DFT results

HSE06 predicts that germanium on the yttrium site paired with the yttrium vacancy in bixbyite Y₂O₃ (remark: Ge_Y–v_Y(-4) may not be converged) has a magnetic moment (q = -4) of 0 Bohr magnetons.

HSE06 gives an aluminum substitutional paired with a phosphorus substitutional in diamond (C) a magnetic moment (q = +2) of 0 Bohr magnetons, a magnetic moment (q = +1) of 1 Bohr magnetons, a magnetic moment (q = 0) of 0 Bohr magnetons and a magnetic moment (q = -2) of 0 Bohr magnetons.

HSE06 gives magnesium on the boron site paired with a hydrogen interstitial defect in hexagonal BN a magnetic moment (q = +1) of 1 Bohr magnetons, a magnetic moment (q = 0) of 0 Bohr magnetons and a magnetic moment (q = -2) of 0 Bohr magnetons.

HSE06 predicts that germanium on the zirconium site paired with yttrium on the zirconium site in monoclinic ZrO₂ in P2₁/c (remark: the host may rearrange around Ge_Zr–Y_Zr(+1)) has a magnetic moment (q = +1) of 2 Bohr magnetons.

HSE06 gives Be on Ga's site next to S on N's site in wurtzite GaN in P63mc a magnetic moment (q = 0) of 0 Bohr magnetons.

HSE06 predicts that gallium on the silicon site paired with a lithium interstitial defect in quartz (SiO₂) in P3₂21 (remark: Ga_Si–Li_i(-2) can rearrange into a lower defect; the host may rearrange around Ga_Si–Li_i(-2); some electrons of Ga_Si–Li_i(-2) may be the host's own; Ga_Si–Li_i can rearrange into a lower defect) has a magnetic moment (q = -2) of 0 Bohr magnetons.

HSE06 predicts that aluminum on the zinc site paired with sodium on the zinc site in ZnO has a magnetic moment (q = 0) of 0 Bohr magnetons.

HSE06 predicts that aluminum on the germanium site in argutite (GeO₂) has a magnetic moment (q = 0) of 1 Bohr magnetons and a magnetic moment (q = -1) of 0 Bohr magnetons.

HSE06 gives Ga vacancy in zinc-blende GaAs in F-43m (remark: v_Ga can rearrange into a lower defect; another spin is within 0.1 eV) a magnetic moment (q = 0) of 3 Bohr magnetons.

HSE06 predicts that F on O's site next to a vacancy of O in rutile SnO2 in P42/mnm has a magnetic moment (q = +3) of 0 Bohr magnetons and a magnetic moment (q = +1) of 0 Bohr magnetons.

HSE06 gives Ga on Si's site next to interstitial H in 4H-SiC in P63mc a magnetic moment (q = 0) of 0 Bohr magnetons and a magnetic moment (q = -2) of 0 Bohr magnetons.

HSE06 predicts that the aluminum vacancy paired with a hydrogen interstitial defect in AlAs (remark: v_Al–H_i can rearrange into a lower defect) has a magnetic moment (q = +1) of 1 Bohr magnetons, a magnetic moment (q = -1) of 1 Bohr magnetons and a magnetic moment (q = -2) of 0 Bohr magnetons.

HSE06 predicts that magnesium on the titanium site paired with a hydrogen interstitial defect in rutile TiO₂ in P4₂/mnm (remark: sensitive to the host's soft mode; the host may rearrange around Mg_Ti–H_i(+2)) has a magnetic moment (q = +2) of 1 Bohr magnetons.

HSE06 predicts that carbon on the oxygen site paired with yttrium on the hafnium site in monoclinic HfO₂ has a magnetic moment (q = +3) of 0 Bohr magnetons, a magnetic moment (q = +2) of 1 Bohr magnetons, a magnetic moment (q = 0) of 1 Bohr magnetons, a magnetic moment (q = -2) of 1 Bohr magnetons and a magnetic moment (q = -3) of 0 Bohr magnetons.

HSE06 gives carbon on the nitrogen site paired with yttrium on the aluminum site in AlN (remark: C_N–Y_Al(+4) may not be converged) a magnetic moment (q = +4) of 1 Bohr magnetons.

HSE06 gives carbon on the silicon site paired with the nitrogen vacancy in β-Si₃N₄ (remark: C_Si–v_N(-3) can rearrange into a lower defect; C_Si–v_N can rearrange into a lower defect) a magnetic moment (q = -3) of 0 Bohr magnetons.

HSE06 predicts that tungsten on the molybdenum site paired with a hydrogen interstitial defect in 2H-MoS₂ has a magnetic moment (q = +1) of 0 Bohr magnetons, a magnetic moment (q = 0) of 1 Bohr magnetons and a magnetic moment (q = -1) of 0 Bohr magnetons.

HSE06 predicts that silicon on the indium site paired with a native oxygen interstitial in bixbyite In₂O₃ has a magnetic moment (q = +3) of 0 Bohr magnetons, a magnetic moment (q = +2) of 1 Bohr magnetons, a magnetic moment (q = +1) of 0 Bohr magnetons and a magnetic moment (q = -1) of 0 Bohr magnetons.

HSE06 gives Be on Ga's site next to Zn on Ga's site in beta-Ga2O3 in C2/m (remark: the host may rearrange around Be_Ga–Zn_Ga(+1)) a magnetic moment (q = +1) of 1 Bohr magnetons.

HSE06 predicts that gallium on the hafnium site paired with tungsten on the hafnium site in ZrHfO₄ in Pc (an ordered alloy) (remark: some electrons of Ga_Hf–W_Hf(-4) may be the host's own; a level of Ga_Hf–W_Hf may be missing) has a magnetic moment (q = -4) of 1 Bohr magnetons.

HSE06 gives a bismuth substitutional paired with a sulfur substitutional in Ge a magnetic moment (q = +1) of 0 Bohr magnetons and a magnetic moment (q = -1) of 0 Bohr magnetons.

HSE06 gives a platinum substitutional paired with a tellurium substitutional in Si a magnetic moment (q = +2) of 0 Bohr magnetons and a magnetic moment (q = +1) of 1 Bohr magnetons.

HSE06 gives calcium on the lanthanum site paired with nitrogen on the oxygen site in rhombohedral AlLaO₃ in R3̄c (remark: Ca_La–N_O(+6) may not be converged) a magnetic moment (q = +6) of 0 Bohr magnetons.

HSE06 predicts that cadmium on the gallium site paired with oxygen on the phosphorus site in GaP has a magnetic moment (q = 0) of 0 Bohr magnetons and a magnetic moment (q = -2) of 0 Bohr magnetons.